Formula & Case & Functional & Remark & Interaction energy (0.9 Å apart) [eV] & Interaction energy (1 Å apart) [eV] & Interaction energy (1.1 Å apart) [eV] \\
\hline
pair of neutral W and Hg atoms in vacuum & most stable electronic state found, E = 0 for the dissociated atoms & scalar-relativistic MP2 & not checked against measurements & 532.2 & 327.0 & 205.8 \\